Ti1 W1 (No. 65) (-1% biaxial strain in the (001) plane) was studied in EAM (force field) (remark: without LO-TO splitting), where its highest phonon wavenumber at q = 0 (without LO–TO splitting) equals 286 cm-1. Cu1 In1 Li1 S3 (No. 44) was studied in PET-MAD-S 1.6 (machine-learned potential), where its formation energy equals -0.52 eV per atom.